First-principles data

compound; system; functional; remark; ground-state QTAIM charge of Ir [e]; Ir Bader charge (core-hole state, incl. hole charge) [e]
Ir(111), with a quarter layer of O in fcc hollows (2×2); "surface Ir atom (bonded to 9 Ir, and to Si of the adsorbate; 1.2 Å below the adsorbate-free surface's top heavy atom) beside reacted SiH3 (split into Si (on Ir and O), OH (with O from the slab, with no bond to the surface) and 2 × H (on Ir)), coverage 0.98 per nm²"; r2SCAN on r2SCAN+rVV10 geometries; other products may be lower; -0.51; -0.61